DFT results

Al2AuZr [P4/mmm, #123], zinc substitutional on aluminum, 1 of 16 replaced by WC -> density of states within about 0.4 eV of the Fermi level 0.408 states/eV per atom
Zr4N3 [P-1], Hf substituting for Zr (5-fold site), 1 in 16 by hybrid DFT (HSE06) -> density of states within about 0.4 eV of the Fermi level 0.312 states/eV per atom
Sn3Cu2Au [P-3m1, #164], neutral tin vacancy (site 1 of 3), 36-atom host supercell by optB88-vdW -> density of states within about 0.4 eV of the Fermi level 0.363 states/eV per atom
Ga6Co5Fe [C2/m, #12], silicon substitutional on gallium (next to 6 Co and 2 Fe), 1 of 12 replaced by hybrid DFT (HSE06) -> density of states within about 0.4 eV of the Fermi level 0.202 states/eV per atom
Sn3Zn4AuSr2 [P-4m2, #115] by r2SCAN+SOC -> density of states within about 0.4 eV of the Fermi level 0.318 states/eV per atom
PtVNb6 [I4/mmm, #139], neutral platinum vacancy, 32-atom host supercell by DFT (r2SCAN) -> density of states within about 0.4 eV of the Fermi level 1.003 states/eV per atom
La2Ni3AlGe4 [P-4m2], Ga substituting for Ge (site 1 of 3), 12.5% Ga by r2SCAN+rVV10 -> density of states within about 0.4 eV of the Fermi level 0.402 states/eV per atom
Sn2SSe2Te [Imm2, #44] by DFT (r2SCAN) -> density of states within about 0.4 eV of the Fermi level 0.147 states/eV per atom, shear modulus (Hill average) 20.24 GPa, Young's modulus (Hill average) 51.03 GPa, Poisson's ratio (Hill average) 0.261, longitudinal speed of sound in a polycrystal 3.384 km/s, transverse speed of sound in a polycrystal 1.926 km/s
Rh7Yb4Ge6 [Im-3m, #229] by DFT (r2SCAN) -> density of states within about 0.4 eV of the Fermi level 1.433 states/eV per atom, spin polarisation near the Fermi level -58.95 %, largest spin moment on one atom 0.382 μB
Hf2Pd3Ag [P4mm], neutral Ag vacancy, 24-atom cell by DFT (r2SCAN) -> density of states within about 0.4 eV of the Fermi level 0.442 states/eV per atom
Nb8Ta3 [C2/m, #12] by optB86b-vdW -> density of states within about 0.4 eV of the Fermi level 1.420 states/eV per atom
Pd2Pt9Sb [P4/mmm, #123], neutral palladium vacancy, 24-atom host supercell by BEEF-vdW -> density of states within about 0.4 eV of the Fermi level 1.114 states/eV per atom
Rh2AgSe4 [I41/amd], Te substituting for Se, 1 in 16 by r2SCAN+SOC -> density of states within about 0.4 eV of the Fermi level 0.460 states/eV per atom
BaRhIrSn2 [F222] by DFT-LDA -> density of states within about 0.4 eV of the Fermi level 0.506 states/eV per atom
VZn2O4 [Imma, #74], gold substitutional on zinc (4-fold site), 1 of 8 replaced by DFT (PBEsol) (remark: doubtful: the cell isn't fully relaxed) -> density of states within about 0.4 eV of the Fermi level 0.231 states/eV per atom, spin polarisation near the Fermi level 0.48 %, net spin moment of the cell 0.784 μB, largest spin moment on one atom 0.199 μB
Ag3Pt [Pm-3m, #221], zinc substitutional on platinum, 1 of 8 replaced by DFT-LDA -> density of states within about 0.4 eV of the Fermi level 0.289 states/eV per atom
Al9PtMoW [P312, #149], tin substitutional on aluminum (site 4 of 4), 1 of 27 replaced by DFT (PBEsol) -> density of states within about 0.4 eV of the Fermi level 0.432 states/eV per atom
Rh3Ta [P6_3/mmc, #194] by DFT (r2SCAN) -> density of states within about 0.4 eV of the Fermi level 0.694 states/eV per atom
AgCa2TeO6 [P1, #1] by DFT (r2SCAN) -> density of states within about 0.4 eV of the Fermi level 0.258 states/eV per atom
Sn5La8Te [I-4, #82] by hybrid DFT (HSE06) -> density of states within about 0.4 eV of the Fermi level 0.650 states/eV per atom
PtNi5PdGe4 [P3m1, #156] by HISS -> density of states within about 0.4 eV of the Fermi level 0.326 states/eV per atom
NiPd5 [C2/m, #12] by AM05 -> density of states within about 0.4 eV of the Fermi level 1.610 states/eV per atom, spin polarisation near the Fermi level -36.65 %, largest spin moment on one atom 0.962 μB
TiHf2NbO8 [Pmm2], Zr substituting for Hf (site 2 of 2), 1 in 4 by DFT (PBEsol) -> density of states within about 0.4 eV of the Fermi level 0.145 states/eV per atom
PtIr3Ge4 [Pm, #6], copper substitutional on iridium (site 1 of 3), 1 of 12 replaced by hybrid DFT (HSE06) -> density of states within about 0.4 eV of the Fermi level 0.161 states/eV per atom